Calculated properties

compound & symmetry & system & functional & result \\
\hline
Co2Pt & - & (001) thin film, about 11 Å thick, with Fe for the outermost Co & WC & work function 4.8 eV \\
LaPdSb2 & P4/nmm & (100) surface, 6.7 Å film & PBEsol & mean NN distance 2.886 Å; slab thickness d between the centres of the outermost atoms 4.838 Å; shortest nearest-neighbor distance 2.607 Å \\
LiCaBi & Pnma & (100) surface, 7.7 Å film & r2SCAN & IP 3.6 eV \\
Sr3Ni4Cu4 & I-42m, tetragonal & Co(Cu) center, 1 in 12 & PET-OMat-S (machine-learned potential) & ΔE_sub 0.8 eV \\